Within r²SCAN+rVV10 shifted to the HSE06 gap, C8H20I4N2O2Pb (#15) is found to have a RI (long-wavelength limit) of 2.01, a high-frequency dielectric constant of 4.03, a refractive index at a wavelength of 589 nm of 2.18, a long-wavelength Δn of 0.124, an optical birefringence at 589 nm of 0.270 and a direct absorption edge (α = 1 μm⁻¹) of 2.49 eV.

Within r²SCAN+rVV10 shifted to the HSE06 gap, ZnBa2TeS5 (#36) is found to have a RI (long-wavelength limit) of 2.81, a high-frequency dielectric constant of 7.90, a refractive index at a wavelength of 589 nm of 3.23, a long-wavelength Δn of 0.265, an optical birefringence at 589 nm of 0.558 and a direct absorption edge (α = 1 μm⁻¹) of 1.79 eV.

Within r²SCAN shifted to the HSE06 gap + SOC, Tl2CsIF2 (#11) is found to have a RI (long-wavelength limit) of 2.03, a high-frequency dielectric constant of 4.13, a refractive index at a wavelength of 589 nm of 2.13, a long-wavelength Δn of 0.119, an optical birefringence at 589 nm of 0.161 and a V-number of 13.

SnCoF4 (#2) was studied in r²SCAN+U shifted to the HSE06 gap, where its RI (long-wavelength limit) equals 1.77, its high-frequency dielectric constant equals 3.12, its refractive index at a wavelength of 589 nm equals 1.81, its long-wavelength Δn equals 0.080, its optical birefringence at 589 nm equals 0.100 and its V-number equals 26.

C18H16BrFO2 (#1) was studied in r²SCAN+rVV10 shifted to the HSE06 gap, where its RI (long-wavelength limit) equals 1.72, its high-frequency dielectric constant equals 2.97, its refractive index at a wavelength of 589 nm equals 1.76, its long-wavelength Δn equals 0.132, its optical birefringence at 589 nm equals 0.148 and its V-number equals 26.

Within r²SCAN shifted to the HSE06 gap, Ga3In14Pt2O8F15 (#148) is found to have a RI (long-wavelength limit) of 2.17, a high-frequency dielectric constant of 4.73, a refractive index at a wavelength of 589 nm of 2.33, a long-wavelength Δn of 0.017, an optical birefringence at 589 nm of 0.032 and a V-number of 8.8.

(NH4)2B12H12 (Fm-3) was studied in r²SCAN+rVV10 shifted to the HSE06 gap, where its RI (long-wavelength limit) equals 1.69, its high-frequency dielectric constant equals 2.86, its refractive index at a wavelength of 589 nm equals 1.71, its V-number equals 42, its direct absorption edge (α = 1 μm⁻¹) equals 7.50 eV and its computed excess of the optical onset over the energy gap equals 0.47 eV.

KRbGeSeS2 (#12) was studied in r²SCAN+rVV10 shifted to the HSE06 gap, where its RI (long-wavelength limit) equals 2.00, its high-frequency dielectric constant equals 4.01, its refractive index at a wavelength of 589 nm equals 2.08, its long-wavelength Δn equals 0.160, its optical birefringence at 589 nm equals 0.191 and its V-number equals 18.

C20H16Br2CuN8S2 (P-1) was studied in r²SCAN+rVV10 shifted to the HSE06 gap, where its RI (long-wavelength limit) equals 1.87, its high-frequency dielectric constant equals 3.51, its refractive index at a wavelength of 589 nm equals 1.94, its long-wavelength Δn equals 0.430, its optical birefringence at 589 nm equals 0.492 and its V-number equals 15.

GaCu2BS4 (#82) was studied in r²SCAN shifted to the HSE06 gap, where its RI (long-wavelength limit) equals 2.61, its high-frequency dielectric constant equals 6.83, its refractive index at a wavelength of 589 nm equals 2.77, its long-wavelength Δn equals 0.008, its optical birefringence at 589 nm equals 0.004 and its V-number equals 13.

Within r²SCAN shifted to the HSE06 gap, K7CaLu2B15O30 (R32) is found to have a RI (long-wavelength limit) of 1.54, a high-frequency dielectric constant of 2.38, a refractive index at a wavelength of 589 nm of 1.55, a long-wavelength Δn of 0.004, an optical birefringence at 589 nm of 0.004 and a V-number of 73.

Within r²SCAN+U shifted to the HSE06 gap, OsMnSb2O6 (#14) is found to have a RI (long-wavelength limit) of 2.62, a high-frequency dielectric constant of 6.85, a refractive index at a wavelength of 589 nm of 2.60, a long-wavelength Δn of 0.151, an optical birefringence at 589 nm of 0.110 and a direct absorption edge (α = 1 μm⁻¹) of 1.63 eV.